Al1 In1 Sb2 (space group P-4m2) | GGA-PBE | electron effective mass m*: 0.04 m_0
N2 O1 Si1 Ti1 (space group Cc), ε_biax = +2.4% in the (001) plane | MACE-MPA-0+D3(BJ) (machine-learned potential) (remark: doubtful: it relaxed to a cell whose proportions differ from the given one's by over 8%; without LO-TO splitting) | top zone-centre optical mode: 863 1/cm